We ran HSE06-D3(BJ)//r²SCAN+rVV10 on the etch step F2(g) → F (on 1 O and 1 Zr) + F (on 1 Zr), with the surface's Zr-O parted (F2 breaking its F-F bond) on monoclinic ZrO2 (-111) surface without adsorbates (A_cell = 1.33 nm²) (remark: not checked against measurements) and found that its reaction energy ΔE_r (product relative to isolated reactants) is -2.31 eV. When an In atom (bonded to 6 O; 3.45 Å from the defect) at an O vacancy holding one H (charge -1; as H on metal; the missing O was bonded to 2 In and 2 Ga; nearest metals Ga at 1.7 Å, Ga at 1.9 Å, In at 2.9 Å, In at 3.4 Å and In at 3.4 Å) in amorphous InGaZnO_x (In/Ga/Zn molar ratio 3/2/1) is calculated with r²SCAN (remark: such values missed their lab check, which had only other elements; a learned potential made the glass; it may ionize in a larger cell; metals trap two of the electrons, and in HSE06 such forms are almost never as stable as charge +1; includes a lasting rearrangement of the glass), the quadrupole coupling constant C_Q of ¹¹⁵In is 106 MHz and the asymmetry η_Q of the quadrupole coupling tensor is 0.74. When the palladium interstitial in tantalum boride (TaB2) in P6/mmm, no. 191 is calculated with PBEsol on r²SCAN geometries (remark: not checked against measurements; it pushes an atom of B off its site), the E_sol(Pd) vs. bulk Pd is 6.70 eV. When an O atom (bonded to 4 Zn; to 5 Zn without the defect; 2.20 Å from the defect) at an O vacancy holding two H (charge +2; as one H on metal and a hydroxyl; the missing O was bonded to 1 Ga and 3 Zn; nearest metals Ga at 1.7 Å, Zn at 2.1 Å, Zn at 2.1 Å, Zn at 2.3 Å and Zn at 3.4 Å) in amorphous Ga-Zn-O with Ga:Zn = 1:5 is calculated with LAK on r²SCAN geometries (remark: such values missed their lab check; a learned potential made the glass), the C_Q(¹⁷O) is -2.58 MHz. When zinc blende GaN co-doped with 4.17% Li and 4.17% Ta on the cation sites (fully relaxed Ga44Li2Ta2N48 supercell, one special quasi-random structure) is calculated with r²SCAN (remark: not checked against measurements), the a lattice parameter is 4.517 angstrom. When one Se atom on free-standing monolayer h-BN with a four-atom hole (one N and its three neighbours) is calculated with rev-vdW-DF2 on r²SCAN+rVV10 geometries (remark: r2SCAN+rVV10 missed the one such barrier measured; bonds of the sheet break open; the top is no saddle, but the path's highest minimum; only between two bound sites, not for getting free; leaving the opening costs more; partly strain, at r2SCAN+rVV10's lattice constant), the activation energy for crossing the sheet from the site where it lands is 0.00 eV and the crossing barrier through the membrane from the deepest minimum is 0.06 eV. We ran transition-state theory on HSE06-D3(BJ)//r²SCAN+rVV10 on the etch step (*Ge)2(*GeH)Ge(NH2) + HF(g) → (*Ge)2GeF(NH2) + *GeH2 (HF breaking the Ge-Ge dimer bond) on (2×1)-reconstructed Ge(100) surface with each dimer atom capped by a single H (A_cell = 1.28 nm²) (remark: r2SCAN+rVV10 missed its lab check on barriers; a higher saddle may lie on the way) and found that its log₁₀[r(1 Torr, 250 °C)/s⁻¹] for reaction from the gas phase (r per free site) is -5.3, its log₁₀[r(1 Torr, 600 °C)/s⁻¹] for reaction from the gas phase (r per free site) is -1.8, its log10 k (k in s⁻¹, reaction from the adsorbed state, 25 °C) is -12.9, its log10 k (k in s⁻¹, reaction from the adsorbed state, 250 °C) is -1.6 and its log10 k (k in s⁻¹, reaction from the adsorbed state, 600 °C) is 4.5. When one H2 molecule in glassy Na2Si2O5 (at one cell's bottleneck, in a ring of 2 Na, 5 Si and 7 O atoms, centred 1.1 Å from the nearest atom of the undisturbed glass, closest contact H to O 2.15 Å) is calculated with PBE0-D3(BJ) on r²SCAN+rVV10 geometries (remark: not checked against measurements; a learned potential made the glass; bonds of the glass change; one of the path's saddles is unconfirmed, so the barrier may be too low), the permeation barrier (highest point on the lowest-barrier path through the glass, relative to the free gas) is 0.38 eV and the migration energy E_m (deepest site to the peak of the lowest-barrier path across the glass) is 0.56 eV. We ran LDA on a bilayer of GaSe-type GaInS2 (S-In-Ga-S from the bottom) on SnS2 sliding from AbC AbbA to AbC BccB stacking (bottom-up stacking notation, uppercase anions, strained into a commensurate 1×1 cell) (remark: not checked against measurements; the LDA lacks long-range dispersion) and found that its interlayer binding energy (in AbC BccB stacking) is 9.79 meV/Å². We ran PBEsol on the band of the symmetric Si-Cl stretch of Cl bonded to Si (one mode per cell) at the reacting site after the step O-H* + SiCl4 → O-SiCl3* + HCl on a-SiO2 terminated by OH at an areal density of 4.1 nm⁻² (1.5 nm² per periodic cell) (remark: such values missed their lab check in r2SCAN+rVV10; one small patch, and a learned potential made the glass; another conformer than in r2SCAN+rVV10; the product may have lower forms; less sure, as it couples to atoms that were held) and found that its harmonic vibrational frequency is 442 1/cm. When a shorted capacitor of wurtzite Al0.67Sc0.33N (0001) on Pt(111) and under Ti(0001) (8 cation planes thick, ordered alloy with zigzag chains of the rarer cation, fcc Pt and hcp Ti strained to fit the film, single domain) is calculated with PBEsol on r²SCAN+rVV10 geometries (remark: not checked against measurements; an electrode reconstructed; an interface reacted), the ferroelectric modulation of the two-interface mean electron barrier (P↑ minus P↓) is -0.51 eV and the E_up − E_down per unit area is 2.38 J/m2. We ran rev-vdW-DF2 on the H-loss step CH2C* → CHC* + H* on the ScSi(010) slab (Sc/Si-terminated, bulk cell edges c < a < b) (remark: not checked against measurements) and found that its reaction energy with each species adsorbed separately is 0.16 eV. We ran DD-PBE0 on interstitial H in amorphous InGaZnO4 of low density (5.53 g/cm³) (168-atom sample no. 3, Fermi level at the conduction band minimum, against ½H2) (remark: a learned potential made the glass; the activation energy is too high, to judge by measurements) and found that its ΔE_f(min) + ΔE_m(long-range) for charge state +1 is 0.75 eV. We ran r²SCAN+rVV10 on the reaction Ga-O + H2 → Ga-H + H-O of one molecule with one Ga-O bond in glassy Ga2O3 (for cleavage of one 1.79 Å bond selected for a low transition-state energy, where the attacked Ga has 4 O neighbors and the departing O has 2 Ga neighbors, with an Ga–O–Ga angle of 103°) (remark: barely checked against measurements; a learned potential made the glass; other bonds change too; probably about 0.2 eV too low, to judge by coupled cluster on molecules; the search is unsure in glasses with a metal; reducing the cations instead may be far more favourable) and found that its ΔE‡ relative to the molecule's lowest minimum beside the bond is 0.30 eV. When an Al atom (in AlClHO; bonded to O and Cl, and to 2 O of the surface) of the adsorbed product of the step O-AlMeCl* + H2O → O-AlCl(OH)* + CH4 (earlier: AlMe2Cl monomer binds at O-H and loses Me as CH4) on hydroxylated monoclinic HfO2(-111), with 2.3 terminal OH and 2.3 bridging OH per nm² (coverage 0.76 per nm²) is calculated with r²SCAN ΔSCF on r²SCAN+rVV10 geometries (remark: its lab check passed, but had no case like this; its calibration, in a metal, may not carry over; the product may have lower forms), the Al 2p3/2 binding energy (referenced to the vacuum level of the adsorbate-free surface, calibrated to one measured line) is 79.59 eV. We ran rev-vdW-DF2 on the reaction CH3CH2CH2CH* → CH3CH2CH2C* + H* on Ir(100) (remark: this method missed its lab check) and found that its forward activation barrier from the adsorbed reactant is 0.17 eV. We ran LDA on rock-salt AlN co-doped with 4.17 at.% Ga and 4.17 at.% Y (cation basis) (fully relaxed Al44Ga2Y2N48 supercell, one special quasi-random structure) (remark: not checked against measurements) and found that its a lattice parameter is 4.067 angstrom. We ran binary-encounter-Bethe (BEB) theory on Hartree-Fock orbitals with an ωB97M-V threshold on gaseous InH2(OMe) (name: dihydrido(methoxo)indium) (remark: not checked against measurements) and found that its Maxwellian EII rate coefficient at kT_e = 2 eV is 2.2e-16 m³/s and its Maxwellian EII rate coefficient at kT_e = 3 eV is 1.8e-15 m³/s. When intermetallic Al3Sc in Pm-3m, no. 221 (L12-ordered, fully relaxed [221] tensile test) is calculated with r²SCAN, the lateral strain ε_lat parallel to [1-10] at 1% axial extension is -0.1 %, the lateral strain ε_lat parallel to [1-10] at 2.5% axial extension is -0.3 %, the lateral strain ε_lat parallel to [1-10] at 5% axial extension is -0.8 %, the lateral strain ε_lat parallel to [1-10] at 7.5% axial extension is -1.1 %, the lateral strain ε_lat parallel to [1-10] at 10% axial extension is -1.5 % and the lateral strain ε_lat parallel to [1-10] at 12.5% axial extension is -1.7 %. When the gas-phase ion-pair formation e⁻ + Mo(MeCp)(NO) → Mo(MeCp)⁺ + NO⁻ + e⁻ is calculated with CCSD(T)//ωB97X-D3(BJ) (remark: not checked against measurements; some of this molecule's thresholds have a large triples correction; a ground state's spin is unsure; spin-contaminated), the minimum energy thermochemically required for the reaction at 0 K is 9.22 eV. When an O atom (bonded to 4 Zn; 3.24 Å from the defect) at interstitial H (charge -1; as a hydroxyl; nearest metals Zn at 2.4 Å, Zn at 2.5 Å, Zn at 2.7 Å, Zn at 2.8 Å and Zn at 2.8 Å) in amorphous In-Zn-O with In:Zn = 1:5 is calculated with HSE06 on r²SCAN geometries (remark: such values missed their lab check; a learned potential made the glass; it may ionize in a larger cell; metals trap two of the electrons, and in HSE06 such forms are almost never as stable as charge +1), the C_Q(¹⁷O) is 4.36 MHz. We ran HSE06 at r²SCAN's lattice on B on Ga's site next to a vacancy of As in zinc-blende GaAs in F-43m (charge +3, C3v symmetry) and found that its average distance between the defect B and its 3 neighbouring As atoms in a supercell of 64 lattice sites sampled at a single k-point is 2.053 angstrom. When substitutional zinc on the indium site in indium aluminum phosphide (InAlP2) in P-4m2, no. 115 (at the chemical-potential limit giving the lowest formation energy, Δμ(Zn) = -0.2 eV, Δμ(In) = -0.36 eV (elemental references)) is calculated with r²SCAN with HSE06 band edges (remark: not checked against measurements), the ΔE_f(q = +1) with the Fermi energy at the VBM is 1.52 eV, the ΔE_f(q = 0) with the Fermi energy at the VBM is 1.05 eV, the ΔE_f(q = -1) with the Fermi energy at the VBM is 1.15 eV and the defect formation energy E^f for a mid-gap Fermi level is 0.02 eV. We ran PBEsol ΔSCF on HSE06 geometries on a Ga atom (bonded to 3 N at 1.95 to 2.00 Å; 1.9 Å from the defect's centre; 6.3 Å into the GaN from the interface at the Ga face (0001) of GaN) at an N vacancy (charge 0; spin moment 1 μB; 6.2 Å into the GaN from the interface at the N face (000-1) of GaN) in a stack of coherent epitaxial film of Al0.25Ga0.75N on the (0001) surface of GaN (remark: atoms' shifts narrowly missed their lab check; one small model of the interface; the alloy is an ordered stand-in; the mean of any spin-split line) and found that its change in the same atom's Ga 2p binding energy on introducing the defect is -0.22 eV.